Computed values

Y4Sn3Ge in Cm / MACE-MPA-0 (machine-learned potential) / E_form -0.79 eV atom⁻¹
gallium monochloride in C2/m, shear strain of +3.6% between the [100] and [010] directions / optPBE-vdW / elastic strain energy 1.304 meV atom⁻¹ / τ_shear 0.401 GPa
ordered Cs₀.₅Li₀.₅H in R3m / mBEEF / average electron effective mass 0.66 m_0
Zr2AuP in Amm2 / PBEsol / polycrystalline Poisson's ratio ν (Hill average) 0.329 / longitudinal wave velocity of the polycrystalline aggregate 5.051 km s⁻¹ / polycrystalline shear wave velocity 2.547 km s⁻¹ / Debye characteristic temperature from elastic data 322.3 K